Relaxed structures from a DFT study of CH2 adsorbed on Ru(0001) precovered with 1.3 PhEt per nm²

They can include metastable forms and reference structures, such as a clean host or a free molecule. Learned potentials proposed many of the starting structures, and made any amorphous part.

A slab (C17H22Ru100), relaxed in rev-vdW-DF2 with the first 50 atoms held:
139
Lattice="13.5531 0 0 -6.7765 11.7373 0 0 0 25" pbc="T T F"
Ru 0 1.565 6
Ru 2.711 1.565 6
Ru 5.421 1.565 6
Ru 8.132 1.565 6
Ru 10.842 1.565 6
Ru -1.355 3.912 6
Ru 1.355 3.912 6
Ru 4.066 3.912 6
Ru 6.777 3.912 6
Ru 9.487 3.912 6
Ru -2.711 6.26 6
Ru 0 6.26 6
Ru 2.711 6.26 6
Ru 5.421 6.26 6
Ru 8.132 6.26 6
Ru -4.066 8.607 6
Ru -1.355 8.607 6
Ru 1.355 8.607 6
Ru 4.066 8.607 6
Ru 6.776 8.607 6
Ru -5.421 10.955 6
Ru -2.711 10.955 6
Ru 0 10.955 6
Ru 2.711 10.955 6
Ru 5.421 10.955 6
Ru 1.355 0.782 8.138
Ru 4.066 0.782 8.138
Ru 6.777 0.782 8.138
Ru 9.487 0.782 8.138
Ru 12.198 0.782 8.138
Ru 0 3.13 8.138
Ru 2.711 3.13 8.138
Ru 5.421 3.13 8.138
Ru 8.132 3.13 8.138
Ru 10.843 3.13 8.138
Ru -1.355 5.477 8.138
Ru 1.355 5.477 8.138
Ru 4.066 5.477 8.138
Ru 6.777 5.477 8.138
Ru 9.487 5.477 8.138
Ru -2.711 7.825 8.138
Ru 0 7.825 8.138
Ru 2.711 7.825 8.138
Ru 5.421 7.825 8.138
Ru 8.132 7.825 8.138
Ru -4.066 10.172 8.138
Ru -1.355 10.172 8.138
Ru 1.355 10.172 8.138
Ru 4.066 10.172 8.138
Ru 6.777 10.172 8.138
Ru 8.133 1.562 10.247
Ru 1.352 3.913 10.245
Ru 6.787 8.61 10.24
Ru 0.007 1.559 10.271
Ru 2.707 1.559 10.277
Ru 5.419 1.566 10.261
Ru 10.839 1.568 10.266
Ru -1.353 3.913 10.292
Ru 4.061 3.919 10.292
Ru 6.774 3.908 10.27
Ru 9.49 3.903 10.277
Ru -2.712 6.26 10.284
Ru -0.001 6.257 10.28
Ru 2.709 6.255 10.271
Ru 5.418 6.264 10.297
Ru 8.127 6.273 10.266
Ru -4.074 8.604 10.281
Ru -1.355 8.608 10.276
Ru 1.356 8.606 10.278
Ru 4.065 8.607 10.296
Ru -5.423 10.943 10.29
Ru 5.423 10.944 10.269
Ru -2.703 10.959 10.266
Ru 0.007 10.953 10.271
Ru 2.704 10.967 10.275
Ru 1.359 0.716 12.347
Ru 4.057 0.747 12.322
Ru 12.22 0.734 12.324
Ru 10.846 3.137 12.336
Ru 5.421 3.151 12.331
Ru 6.767 5.461 12.324
Ru 9.492 5.511 12.33
Ru -2.716 7.821 12.345
Ru -0.016 7.872 12.328
Ru 2.714 7.864 12.329
Ru -1.392 10.143 12.329
Ru 1.356 10.129 12.349
Ru -4.018 10.197 12.335
Ru 4.05 10.17 12.328
Ru 6.746 0.759 12.366
Ru 9.544 0.779 12.439
Ru -0.018 3.11 12.367
Ru 2.733 3.112 12.364
Ru 8.132 3.155 12.37
Ru -1.397 5.503 12.354
Ru 1.353 5.53 12.418
Ru 4.11 5.486 12.354
Ru 5.404 7.817 12.38
Ru 8.195 7.78 12.421
Ru 6.776 10.23 12.414
C 6.857 8.645 13.74
H 5.854 8.061 14.118
C 8.047 0.06 14.402
C 2.616 4.736 14.43
C 0.157 4.804 14.431
C 6.856 0.873 14.505
C 9.477 2.059 14.481
C 7.004 2.308 14.483
C 1.33 2.614 14.486
C 8.302 2.918 14.517
C 2.602 3.288 14.508
C 0.098 3.356 14.505
C 9.379 0.621 14.581
C 1.406 5.522 14.558
H 12.237 0.68 14.681
H 3.558 5.24 14.708
H -0.757 5.354 14.714
H 7.272 8.872 14.738
H 1.158 10.732 14.674
H 1.303 1.559 14.788
H 10.422 2.527 14.788
H 6.142 2.921 14.779
H 3.721 10.541 14.845
H 5.947 0.435 14.924
H 3.461 2.776 14.947
H 8.409 3.92 14.94
H 2.334 7.419 14.949
H -0.783 2.9 14.957
H 0.565 7.448 14.992
C 1.446 6.844 15.286
C 3.593 11.515 15.369
C 11.73 0.399 15.631
H 5.619 11.417 16.13
H 11.659 1.298 16.264
H 3.121 11.267 16.341
C 1.482 6.667 16.81
H 2.37 6.096 17.12
H 0.591 6.128 17.164
H 1.511 7.644 17.315

A slab (C17H22Ru100), relaxed in rev-vdW-DF2 with the first 50 atoms held:
139
Lattice="13.5531 0 0 -6.7765 11.7373 0 0 0 25" pbc="T T F"
Ru 0 1.565 6
Ru 2.711 1.565 6
Ru 5.421 1.565 6
Ru 8.132 1.565 6
Ru 10.842 1.565 6
Ru -1.355 3.912 6
Ru 1.355 3.912 6
Ru 4.066 3.912 6
Ru 6.777 3.912 6
Ru 9.487 3.912 6
Ru -2.711 6.26 6
Ru 0 6.26 6
Ru 2.711 6.26 6
Ru 5.421 6.26 6
Ru 8.132 6.26 6
Ru -4.066 8.607 6
Ru -1.355 8.607 6
Ru 1.355 8.607 6
Ru 4.066 8.607 6
Ru 6.776 8.607 6
Ru -5.421 10.955 6
Ru -2.711 10.955 6
Ru 0 10.955 6
Ru 2.711 10.955 6
Ru 5.421 10.955 6
Ru 1.355 0.782 8.138
Ru 4.066 0.782 8.138
Ru 6.777 0.782 8.138
Ru 9.487 0.782 8.138
Ru 12.198 0.782 8.138
Ru 0 3.13 8.138
Ru 2.711 3.13 8.138
Ru 5.421 3.13 8.138
Ru 8.132 3.13 8.138
Ru 10.843 3.13 8.138
Ru -1.355 5.477 8.138
Ru 1.355 5.477 8.138
Ru 4.066 5.477 8.138
Ru 6.777 5.477 8.138
Ru 9.487 5.477 8.138
Ru -2.711 7.825 8.138
Ru 0 7.825 8.138
Ru 2.711 7.825 8.138
Ru 5.421 7.825 8.138
Ru 8.132 7.825 8.138
Ru -4.066 10.172 8.138
Ru -1.355 10.172 8.138
Ru 1.355 10.172 8.138
Ru 4.066 10.172 8.138
Ru 6.777 10.172 8.138
Ru 5.426 1.569 10.237
Ru -2.712 6.257 10.241
Ru 4.064 8.608 10.246
Ru 0.001 1.563 10.284
Ru 2.71 1.56 10.283
Ru 8.124 1.568 10.291
Ru 10.845 1.563 10.277
Ru -1.36 3.912 10.273
Ru 1.351 3.917 10.266
Ru 4.073 3.9 10.286
Ru 6.775 3.904 10.275
Ru 9.499 3.919 10.276
Ru 0.002 6.26 10.263
Ru 2.713 6.255 10.275
Ru 5.419 6.254 10.273
Ru 8.133 6.262 10.266
Ru -4.069 8.602 10.282
Ru -1.349 8.601 10.274
Ru 1.36 8.609 10.289
Ru 6.772 8.61 10.289
Ru -5.423 10.952 10.279
Ru -2.715 10.955 10.273
Ru -0.004 10.966 10.29
Ru 2.712 10.952 10.275
Ru 5.421 10.951 10.279
Ru 1.345 0.779 12.34
Ru 9.46 0.821 12.336
Ru 12.215 0.827 12.332
Ru 0.036 3.106 12.332
Ru 8.144 3.129 12.328
Ru 2.66 3.156 12.332
Ru 1.368 5.439 12.323
Ru 6.759 5.43 12.323
Ru 0.009 7.841 12.336
Ru 8.131 7.836 12.341
Ru -4.084 10.196 12.326
Ru -1.346 10.159 12.321
Ru 6.842 0.743 12.425
Ru 4.048 0.768 12.372
Ru 10.843 3.078 12.351
Ru 5.419 3.197 12.418
Ru 4.072 5.413 12.35
Ru -1.326 5.46 12.368
Ru 9.443 5.459 12.407
Ru 2.687 7.803 12.367
Ru 5.445 7.803 12.366
Ru -2.706 7.856 12.367
Ru 1.302 10.207 12.358
Ru 4.069 10.221 12.407
Ru 6.825 10.192 12.356
C 5.482 1.606 13.73
H 4.463 1.034 14.103
C -2.754 4.809 14.431
C 9.527 6.92 14.432
C 2.829 9.423 14.433
C 5.292 9.424 14.429
C -1.504 5.535 14.511
C 9.515 5.474 14.544
C -1.547 6.976 14.476
C 4.059 7.269 14.476
C -2.798 7.685 14.514
C 2.807 7.976 14.511
C 5.313 7.976 14.507
C 4.06 10.177 14.548
H 5.88 1.823 14.738
H 10.827 3.743 14.71
H 8.603 7.447 14.726
H 1.903 9.951 14.717
H 6.219 9.952 14.712
H 4.059 6.211 14.772
H -0.643 7.526 14.771
H -0.633 5.036 14.941
H 1.936 7.484 14.948
H -2.83 8.693 14.934
H 9.953 0.349 14.975
H 11.723 0.347 14.983
H 8.348 3.728 14.987
H 7.428 5.234 14.996
H 6.18 7.487 14.957
C 8.398 4.791 15.299
C 4.059 11.494 15.289
C 8.574 4.887 16.82
C 4.052 11.304 16.812
H 9.516 4.413 17.137
H 8.599 5.937 17.15
H 4.938 10.741 17.143
H 3.158 10.75 17.135
H 10.832 0.54 17.325
H 7.747 4.384 17.342

A slab (C17H22Ru100), relaxed in rev-vdW-DF2 with the first 50 atoms held:
139
Lattice="13.5531 0 0 -6.7765 11.7373 0 0 0 25" pbc="T T F"
Ru 0 1.565 6
Ru 2.711 1.565 6
Ru 5.421 1.565 6
Ru 8.132 1.565 6
Ru 10.842 1.565 6
Ru -1.355 3.912 6
Ru 1.355 3.912 6
Ru 4.066 3.912 6
Ru 6.777 3.912 6
Ru 9.487 3.912 6
Ru -2.711 6.26 6
Ru 0 6.26 6
Ru 2.711 6.26 6
Ru 5.421 6.26 6
Ru 8.132 6.26 6
Ru -4.066 8.607 6
Ru -1.355 8.607 6
Ru 1.355 8.607 6
Ru 4.066 8.607 6
Ru 6.776 8.607 6
Ru -5.421 10.955 6
Ru -2.711 10.955 6
Ru 0 10.955 6
Ru 2.711 10.955 6
Ru 5.421 10.955 6
Ru 1.355 0.782 8.138
Ru 4.066 0.782 8.138
Ru 6.777 0.782 8.138
Ru 9.487 0.782 8.138
Ru 12.198 0.782 8.138
Ru 0 3.13 8.138
Ru 2.711 3.13 8.138
Ru 5.421 3.13 8.138
Ru 8.132 3.13 8.138
Ru 10.843 3.13 8.138
Ru -1.355 5.477 8.138
Ru 1.355 5.477 8.138
Ru 4.066 5.477 8.138
Ru 6.777 5.477 8.138
Ru 9.487 5.477 8.138
Ru -2.711 7.825 8.138
Ru 0 7.825 8.138
Ru 2.711 7.825 8.138
Ru 5.421 7.825 8.138
Ru 8.132 7.825 8.138
Ru -4.066 10.172 8.138
Ru -1.355 10.172 8.138
Ru 1.355 10.172 8.138
Ru 4.066 10.172 8.138
Ru 6.777 10.172 8.138
Ru 6.774 3.905 10.243
Ru -0.003 6.261 10.247
Ru 6.786 8.616 10.235
Ru 0.002 1.561 10.277
Ru 2.714 1.567 10.268
Ru 5.426 1.571 10.276
Ru 8.127 1.565 10.275
Ru 10.84 1.569 10.262
Ru -1.349 3.906 10.278
Ru 1.346 3.906 10.275
Ru 4.067 3.912 10.275
Ru 9.489 3.914 10.262
Ru -2.707 6.264 10.287
Ru 2.707 6.261 10.285
Ru 5.419 6.252 10.292
Ru 8.132 6.265 10.276
Ru -4.074 8.608 10.288
Ru -1.355 8.606 10.28
Ru 1.356 8.602 10.283
Ru 4.061 8.604 10.29
Ru -5.425 10.946 10.277
Ru 5.428 10.942 10.271
Ru -2.703 10.964 10.283
Ru -0.002 10.953 10.268
Ru 2.711 10.96 10.277
Ru 1.349 0.768 12.337
Ru 4.031 0.76 12.332
Ru 9.533 0.761 12.325
Ru 12.2 0.777 12.338
Ru -0.003 3.071 12.343
Ru 2.697 3.095 12.325
Ru 10.854 3.093 12.319
Ru 4.052 5.48 12.332
Ru 9.488 5.495 12.332
Ru -4.023 10.191 12.335
Ru -1.373 10.209 12.33
Ru 1.375 10.218 12.326
Ru 4.021 10.193 12.333
Ru 6.785 0.742 12.355
Ru 5.367 3.113 12.447
Ru 8.174 3.107 12.373
Ru -1.381 5.457 12.367
Ru 1.371 5.459 12.368
Ru 6.778 5.461 12.361
Ru -2.77 7.849 12.358
Ru 2.737 7.848 12.351
Ru 5.41 7.83 12.358
Ru 8.179 7.815 12.411
Ru 0.01 7.879 12.418
Ru 6.774 10.249 12.414
C 6.85 8.678 13.741
H 5.817 8.132 14.1
C 6.819 2.307 14.386
C -1.281 7.076 14.429
C 1.177 7.171 14.442
C 8.043 3.074 14.512
C 5.472 4.358 14.499
C 7.952 4.507 14.487
C 0.03 4.968 14.485
C 6.677 5.172 14.505
C -1.25 5.629 14.509
C 1.254 5.723 14.508
C 5.513 2.921 14.592
C -0.079 7.874 14.562
H 6.89 1.235 14.651
H 2.657 3.031 14.653
H -2.229 7.569 14.704
H 2.083 7.73 14.731
H 7.239 8.926 14.745
H 0.067 3.913 14.786
H 4.547 4.865 14.805
H 8.835 5.091 14.778
H 4.359 1.13 14.866
H 8.933 2.592 14.922
H -2.102 5.106 14.949
H 6.62 6.171 14.941
H -1.022 9.767 14.94
H 2.14 5.276 14.958
H 0.747 9.802 15.01
C -0.137 9.196 15.289
C 4.498 2.108 15.377
C 3.145 2.754 15.615
H 2.461 2.05 16.111
H 3.22 3.659 16.237
H 4.956 1.868 16.359
C -0.196 9.018 16.812
H -1.092 8.453 17.11
H 0.687 8.471 17.178
H -0.224 9.995 17.317

A slab (C17H22Ru100), relaxed in rev-vdW-DF2 with the first 50 atoms held:
139
Lattice="13.5531 0 0 -6.7765 11.7373 0 0 0 25" pbc="T T F"
Ru 0 1.565 6
Ru 2.711 1.565 6
Ru 5.421 1.565 6
Ru 8.132 1.565 6
Ru 10.842 1.565 6
Ru -1.355 3.912 6
Ru 1.355 3.912 6
Ru 4.066 3.912 6
Ru 6.777 3.912 6
Ru 9.487 3.912 6
Ru -2.711 6.26 6
Ru 0 6.26 6
Ru 2.711 6.26 6
Ru 5.421 6.26 6
Ru 8.132 6.26 6
Ru -4.066 8.607 6
Ru -1.355 8.607 6
Ru 1.355 8.607 6
Ru 4.066 8.607 6
Ru 6.776 8.607 6
Ru -5.421 10.955 6
Ru -2.711 10.955 6
Ru 0 10.955 6
Ru 2.711 10.955 6
Ru 5.421 10.955 6
Ru 1.355 0.782 8.138
Ru 4.066 0.782 8.138
Ru 6.777 0.782 8.138
Ru 9.487 0.782 8.138
Ru 12.198 0.782 8.138
Ru 0 3.13 8.138
Ru 2.711 3.13 8.138
Ru 5.421 3.13 8.138
Ru 8.132 3.13 8.138
Ru 10.843 3.13 8.138
Ru -1.355 5.477 8.138
Ru 1.355 5.477 8.138
Ru 4.066 5.477 8.138
Ru 6.777 5.477 8.138
Ru 9.487 5.477 8.138
Ru -2.711 7.825 8.138
Ru 0 7.825 8.138
Ru 2.711 7.825 8.138
Ru 5.421 7.825 8.138
Ru 8.132 7.825 8.138
Ru -4.066 10.172 8.138
Ru -1.355 10.172 8.138
Ru 1.355 10.172 8.138
Ru 4.066 10.172 8.138
Ru 6.777 10.172 8.138
Ru 8.129 1.565 10.241
Ru 0.002 6.261 10.246
Ru 6.769 8.615 10.239
Ru 0.002 1.563 10.284
Ru 2.713 1.564 10.281
Ru 5.426 1.565 10.276
Ru 10.844 1.574 10.274
Ru -1.346 3.913 10.291
Ru 1.354 3.913 10.279
Ru 4.064 3.911 10.275
Ru 6.776 3.904 10.274
Ru 9.493 3.915 10.267
Ru -2.712 6.263 10.268
Ru 2.708 6.262 10.275
Ru 5.429 6.271 10.284
Ru 8.136 6.258 10.274
Ru -4.069 8.603 10.292
Ru -1.362 8.607 10.282
Ru 1.356 8.601 10.291
Ru 4.075 8.607 10.294
Ru -5.43 10.946 10.274
Ru 5.425 10.949 10.271
Ru -2.709 10.961 10.266
Ru 0.002 10.958 10.265
Ru 2.7 10.959 10.277
Ru 1.354 0.77 12.344
Ru 4.026 0.77 12.332
Ru 12.24 0.763 12.333
Ru 2.742 3.092 12.331
Ru 10.854 3.131 12.335
Ru 5.379 3.154 12.348
Ru 4.122 5.476 12.332
Ru 6.778 5.462 12.325
Ru 9.47 5.496 12.32
Ru -2.747 7.845 12.343
Ru -4.023 10.191 12.33
Ru -1.397 10.174 12.322
Ru 1.373 10.161 12.343
Ru 4.05 10.171 12.322
Ru 6.737 0.757 12.411
Ru 9.523 0.77 12.365
Ru 0.002 3.077 12.356
Ru 8.139 3.16 12.368
Ru 1.404 5.448 12.412
Ru -1.382 5.466 12.368
Ru 5.364 7.783 12.425
Ru 8.154 7.806 12.375
Ru -0.007 7.853 12.369
Ru 2.767 7.851 12.36
Ru 6.777 10.239 12.419
C 6.718 8.648 13.733
H 7.734 8.081 14.109
C 8.076 0.076 14.425
C 6.832 2.201 14.439
C 0.116 4.77 14.428
C 1.344 6.902 14.435
C 6.801 0.758 14.55
C 9.336 0.784 14.51
C 9.315 2.223 14.474
C 8.071 2.951 14.509
C -1.149 5.474 14.508
C -1.138 6.913 14.482
C 0.102 7.645 14.512
C 1.383 5.459 14.552
H 5.911 2.737 14.724
H 0.109 3.702 14.708
H 2.264 7.441 14.718
H 6.314 8.87 14.736
H 1.319 10.747 14.71
H 10.231 2.751 14.773
H -2.054 7.44 14.78
H 10.205 0.273 14.931
H 8.052 3.953 14.945
H -2.009 4.964 14.95
H 4.716 0.579 15.029
H 2.596 3.739 14.974
H 3.478 5.273 14.981
H 0.113 8.64 14.962
H -1.203 10.779 14.957
C 5.672 0.092 15.301
C 2.525 4.8 15.289
C 5.877 0.134 16.821
C 2.361 4.887 16.812
H 1.434 4.391 17.138
H 2.319 5.936 17.145
H 0.031 11.358 17.11
H 5.94 1.172 17.179
H 3.204 4.401 17.323
H -1.736 11.381 17.341
